{"formula": "CoSn2", "sg": "I4/mcm", "xc": "LDA", "electronic density of states near the Fermi level (within about 0.2 eV) [states/eV per atom]": 0.483}
{"formula": "trigonal ScIn2N3", "sg": "P3m1", "xc": "HSE06", "calculated maximum gap around the Fermi energy [eV]": 1.664, "calculated energy separation between the highest filled and lowest empty states [eV]": 1.664}
{"formula": "RbAlPH", "sg": "P63mc", "case": "(11-20) surface, 7.9 Å film", "xc": "r²SCAN", "surface energy σ [J/m2]": 0.5}
{"formula": "VMnAl2", "sg": "P4/mmm", "xc": "r²SCAN", "unit-cell parameter a [Å]": 2.680, "c [Å]": 7.770}
{"formula": "monoclinic TiAu4", "sg": "C2/m", "case": "lead replacing titanium, 1 in every 6 substituted", "xc": "r2SCAN+rVV10", "remark": "doubtful: it includes the strain energy of another functional's geometry", "energy of substitution [eV]": 2.1}
{"formula": "Zr3Sc3Sn2", "sg": "Fmmm", "xc": "GGA-PBEsol", "bulk modulus K [GPa]": 90}
{"formula": "(100)-oriented tetragonal WRu4Al3 surface", "sg": "I4/mmm", "case": "4.2 Å thick layer", "xc": "GGA-PBEsol", "WF [eV]": 4.9}
{"formula": "trigonal Co10NiCu", "sg": "P3m1", "xc": "HSE06", "electronic density of states near the Fermi level (within about 0.4 eV) [states/eV per atom]": 0.360, "spin polarisation near the Fermi level [%]": -43.27, "highest spin magnetic moment among all atomic sites [μ_B]": 2.075}
{"formula": "monoclinic Cs2KAu3C6", "sg": "C2/m", "xc": "GGA-PBEsol", "remark": "doubtful: it relaxed to a cell whose proportions differ from the given one's by over 8%", "calculated energy band gap [eV]": 1.8}
{"formula": "monoclinic Sr3Zn2Sn4", "sg": "C2/m", "case": "aluminum replacing tin (3-fold site), 1 in every 12 substituted", "xc": "GGA-PBEsol", "energy of substitution [eV]": 0.7}
{"formula": "Bi3Te4", "case": "freestanding sheet", "xc": "HSE06", "remark": "doubtful", "electronic density of states near the Fermi level (within about 0.4 eV) [states/eV per atom]": 0.376}
{"formula": "Ag9In4", "sg": "P-43m", "case": "neutral Ag vacancy (site 5 of 6), 52-atom cell, Ag-rich", "xc": "GGA-PBEsol", "remark": "doubtful", "formation enthalpy [eV]": 0.5}
{"formula": "trigonal Nb2CSe2", "sg": "P-3m1", "case": "nitrogen replacing carbon, 11.1% N doping", "xc": "r2SCAN+D3(BJ)", "remark": "doubtful: the cells may differ in a second way, such as a distortion that only some of them made, so their differences needn't come from the stated change", "electronic density of states near the Fermi level (within about 0.4 eV) [states/eV per atom]": 0.239}
{"formula": "monoclinic Hf2Se3Te", "sg": "P2/m", "case": "neutral interstitial lithium atom, 24-atom host supercell, chemical potentials taken from the elemental phases", "xc": "r2SCAN+D3(BJ)", "formation enthalpy [eV]": -1.6}
{"formula": "(010)-oriented orthorhombic Sr2PdO4 surface", "sg": "Pbam", "case": "4.9 Å thick layer", "xc": "HISS+SOC", "ionization potential [eV]": 5.2}
{"formula": "TaVCo", "sg": "Ima2", "xc": "GGA-PBEsol", "formation enthalpy [eV atom⁻¹]": -0.2}
{"formula": "hexagonal Fe5Si3", "sg": "P63/mcm", "case": "aluminum replacing iron (15-fold site), 1 in every 20 substituted", "xc": "r²SCAN", "energy of substitution [eV]": 0.3}
{"formula": "orthorhombic Ag3Au5Sn", "sg": "Imm2", "xc": "r2SCAN+SOC", "average volume per atom [Å^3/atom]": 18}
{"formula": "(010)-oriented monoclinic YScMn2CSi2 surface", "sg": "Cm", "case": "9.2 Å thick layer", "xc": "r²SCAN", "WF [eV]": 3.9}
{"formula": "MnFe2Ni", "sg": "P-6m2", "case": "(11-20) surface, 4.9 Å film", "xc": "GGA-PBEsol", "nearest-neighbor distance averaged over all atoms [Å]": 2.372, "distance between the top and bottom atomic planes of the slab [Å]": 4.394, "smallest interatomic separation [Å]": 2.354}
{"formula": "monoclinic Hf2N2O", "sg": "P21/m", "case": "arsenic replacing nitrogen (4-fold site), 1 in every 16 substituted", "xc": "r2SCAN+rVV10", "energy of substitution [eV]": 3.3}
{"formula": "1T-NbS2", "sg": "P-3m1", "xc": "r2SCAN+D3(BJ)", "average volume per atom [Å^3/atom]": 19}
{"formula": "ScV4Al8", "sg": "I4/mmm", "case": "neutral Sc-on-V antisite, 26-atom cell", "xc": "r2SCAN+rVV10", "remark": "doubtful: the cells may be in different spin or electronic states, so their differences needn't come from the stated change", "electronic density of states near the Fermi level (within about 0.4 eV) [states/eV per atom]": 0.527}
{"formula": "cubic Mg4Te3Se", "sg": "Pm-3m", "xc": "LDA", "remark": "doubtful: it includes the strain energy of another functional's geometry", "enthalpy of mixing ΔH_mix from the Fm-3m end members MgSe and MgTe [meV atom⁻¹]": 38.03}
{"formula": "monoclinic Ge8Se2TeS5", "sg": "Cm", "xc": "B3PW91", "remark": "doubtful", "strong-absorption onset (α = 10 μm⁻¹) [eV]": 1.433, "spectral reflectance at 589 nm [%]": 57.33, "real part of the complex refractive index at 589 nm": 6.456, "optical extinction coefficient at a wavelength of 589 nm": 2.220, "real part of the complex refractive index at 193 nm": 1.159, "optical extinction coefficient at a wavelength of 193 nm": 2.408}
{"formula": "(11-20)-oriented rhombohedral ZnInPS surface", "sg": "R3m", "case": "4.0 Å thick layer", "xc": "HISS", "calculated energy band gap [eV]": 3.4}
{"formula": "ZrAuGe2", "sg": "P4/mmm", "xc": "r²SCAN", "electronic density of states near the Fermi level (within about 0.4 eV) [states/eV per atom]": 0.409}
{"formula": "(001)-oriented cubic ZrS2 surface", "sg": "Fd-3m", "case": "12.9 Å thick layer", "xc": "r2SCAN+SOC", "electron affinity χ [eV]": 5.3}
{"formula": "rhombohedral Y8GeAs4S3", "sg": "R-3m", "case": "neutral interstitial boron atom, 32-atom supercell", "xc": "v2-sregTM", "electronic density of states near the Fermi level (within about 0.4 eV) [states/eV per atom]": 0.249}
{"formula": "TiF", "case": "chlorine replacing fluorine in a sheet, 1 in every 18 substituted", "xc": "HISS", "WF [eV]": 3.8}
{"formula": "orthorhombic MgZn2Se2Te", "sg": "Imm2", "xc": "HSE06", "calculated energy band gap [eV]": 2.1}
{"formula": "cubic RhCuAl2", "sg": "Fm-3m", "case": "tin replacing aluminum, 1 in every 16 substituted", "xc": "MS-B86bl", "electronic density of states near the Fermi level (within about 0.4 eV) [states/eV per atom]": 0.362}